Calculated properties

crystal & space group & case & method & remark & density of states within about 0.4 eV of the Fermi level [states/eV per atom] \\
\hline
Sc$_{6}$BiO$_{12}$ & No. 148 & neutral interstitial Bi (Bi$_{\mathrm{i}}$), 38-atom cell & PBEsol & doubtful: the average over energy may be far from the value at the Fermi level itself, and can even change the other way & 0.074 \\